compound & symmetry & case & functional & remark & result & lab value \\
\hline
CrTaNb4N6 & P3m1 & - & DFT (PBE) & - & mass density 9.041 g/cm3; average nearest-neighbor distance 2.196 Å; unit-cell parameter a 2.934 Å; lattice constant c 16.97 Å; mean Cr-site bond distance (CN = 6) 2.126 Å & - \\
tetragonal ordered ZnSe$_{0.4}$Te$_{0.6}$ & I$\bar{4}$m2 & - & DFT (PBEsol) & - & mass density 5.613 g/cm3; average nearest-neighbor distance 2.532 Å; unit-cell parameter a 4.181 Å; lattice constant c 29.37 Å; mean Zn-site bond distance (CN = 4) 2.556 Å & - \\
orthorhombic ordered SnS$_{0.25}$Se$_{0.75}$ & Pmmm & - & r2SCAN meta-GGA & - & mass density 5.805 g/cm3; average nearest-neighbor distance 2.965 Å; unit-cell parameter a 4.219 Å; cell parameter along the b axis 5.976 Å; lattice constant c 8.440 Å; mean Sn-site bond distance (CN = 6) 2.985 Å & - \\
BiSbSe3 & R3m & - & PBE+D3(BJ) & - & mass density 6.935 g/cm3; average nearest-neighbor distance 2.865 Å; unit-cell parameter a 4.084 Å; lattice constant c 28.23 Å; average distance from the Se site to the atoms in its nearest-neighbour shell 2.928 Å & - \\
trigonal O6 Sc1 Ti2 Y1 & P3m1 & - & DFT (PBE) & - & mass density 4.739 g/cm3; average nearest-neighbor distance 2.110 Å; unit-cell parameter a 3.418 Å; lattice constant c 11.28 Å; mean Ti-site bond distance (CN = 7) 2.215 Å & - \\
orthorhombic C3 N3 Ta5 V1 & Imm2 & - & DFT (PBEsol) & - & mass density 12.59 g/cm3; average nearest-neighbor distance 2.053 Å; unit-cell parameter a 5.817 Å; cell parameter along the b axis 9.002 Å; lattice constant c 5.206 Å; mean V-site bond distance (CN = 3) 1.972 Å & - \\
trigonal Ge1 Pb2 Se3 & P$\bar{3}$m1 & P$\bar{3}$m1 configuration, 17% heteroatomic pairs & DFT (PBEsol) & - & mass density 7.721 g/cm3; average nearest-neighbor distance 2.945 Å; unit-cell parameter a 4.169 Å; lattice constant c 20.68 Å & - \\
monoclinic lithium bismuthate & P2$_{1}$/c & - & DFT (PBEsol) & - & mass density 6.436 g/cm3; average nearest-neighbor distance 2.015 Å; unit-cell parameter a 6.432 Å; cell parameter along the b axis 8.538 Å; lattice constant c 9.920 Å; conventional unit cell angle β 90.08 degrees & - \\
Ta3Nb3Sn2 & R32 & - & DFT (PBEsol) & - & mass density 12.08 g/cm3; average nearest-neighbor distance 2.706 Å; unit-cell parameter a 7.436 Å; lattice constant c 9.117 Å; mean Sn-site bond distance (CN = 12) 2.940 Å & - \\
orthorhombic As1 Ga3 N1 P1 & Imm2 & - & r2SCAN meta-GGA & - & mass density 5.156 g/cm3; average nearest-neighbor distance 2.214 Å; unit-cell parameter a 3.704 Å; cell parameter along the b axis 3.705 Å; lattice constant c 15.45 Å; average distance from the Ga site to the atoms in its nearest-neighbour shell 2.240 Å & - \\
rhombohedral N2 W1 Zr1 & R$\bar{3}$m & - & DFT (PBEsol) & - & mass density 11.67 g/cm3; average nearest-neighbor distance 2.194 Å; unit-cell parameter a 3.146 Å; lattice constant c 15.09 Å; mean W-site bond distance (CN = 6) 2.178 Å & - \\
Mg4Se3S5 & P1 & - & r2SCAN meta-GGA & - & mass density 3.099 g/cm3; average nearest-neighbor distance 2.329 Å; unit-cell parameter a 4.021 Å; cell parameter along the b axis 7.003 Å; lattice constant c 9.695 Å; mean Mg-site bond distance (CN = 8) 2.977 Å & - \\
LiCu7O4 & P2/m & - & DFT (PBEsol) & - & mass density 5.699 g/cm3; average nearest-neighbor distance 1.820 Å; unit-cell parameter a 4.189 Å; cell parameter along the b axis 5.957 Å; lattice constant c 6.023 Å; conventional unit cell angle β 90.97 degrees & - \\
trigonal S1 Se1 W1 & P$\bar{3}$m1 & - & PBE+D3(BJ) & - & mass density 8.788 g/cm3; average nearest-neighbor distance 2.452 Å; unit-cell parameter a 3.214 Å; lattice constant c 12.46 Å; mean W-site bond distance (CN = 6) 2.471 Å & - \\
half-Heusler MnCoSb & F-43m & - & DFT (PBE) & - & mass density 7.944 g/cm3; average nearest-neighbor distance 2.520 Å; unit-cell parameter a 5.819 Å; mean Co-site bond distance (CN = 8) 2.520 Å & a = 5.9 Å (cubic fluorite-like) \\
BaCdOS & R3m & - & DFT (PBE) & - & mass density 5.473 g/cm3; average nearest-neighbor distance 2.597 Å; unit-cell parameter a 4.067 Å; lattice constant c 18.92 Å; mean Cd-site bond distance (CN = 6) 2.749 Å & - \\
cubic Cu1 Ga1 & Pm$\bar{3}$m & - & DFT (PBEsol) & doubtful & mass density 8.145 g/cm3 & - \\
tetragonal Al2 Co1 Cu1 & P4/mmm & - & DFT (PBEsol) & - & mass density 6.076 g/cm3; average nearest-neighbor distance 2.477 Å; unit-cell parameter a 2.841 Å; lattice constant c 5.975 Å; mean Co-site bond distance (CN = 8) 2.450 Å & - \\
LaIr3Pb2 & P6/mmm & - & DFT (PBEsol) & - & mass density 15.03 g/cm3; average nearest-neighbor distance 2.823 Å; unit-cell parameter a 5.808 Å; lattice constant c 4.274 Å; mean Pb-site bond distance (CN = 6) 2.716 Å & - \\
CdCoAl4 & Pmma & - & DFT (PBEsol) & - & mass density 4.787 g/cm3; average nearest-neighbor distance 2.462 Å; unit-cell parameter a 7.932 Å; cell parameter along the b axis 3.719 Å; lattice constant c 6.567 Å; mean Cd-site bond distance (CN = 13) 3.079 Å & - \\
trigonal ordered Mg$_{0.5}$Zn$_{0.5}$O & P3m1 & - & DFT (PBEsol) & - & mass density 4.260 g/cm3; average nearest-neighbor distance 1.973 Å; unit-cell parameter a 3.267 Å; lattice constant c 5.130 Å; shortest interatomic distance involving Zn 1.981 Å & - \\
orthorhombic Hf1 N3 Ti2 & Immm & - & DFT (PBEsol) & - & mass density 8.692 g/cm3; average nearest-neighbor distance 2.126 Å; unit-cell parameter a 3.056 Å; cell parameter along the b axis 4.321 Å; lattice constant c 9.151 Å; mean Ti-site bond distance (CN = 6) 2.151 Å & - \\
tetragonal Au2 O4 Pb1 & I4$_{1}$/a & - & r2SCAN meta-GGA & - & mass density 10.98 g/cm3; average nearest-neighbor distance 2.103 Å; unit-cell parameter a 6.267 Å; lattice constant c 10.25 Å; mean Pb-site bond distance (CN = 8) 2.656 Å & - \\
tetragonal La1 Na1 O6 Zr2 & P4/mmm & external pressure of 9 GPa & DFT (PBE) & - & mass density 5.476 g/cm3 & - \\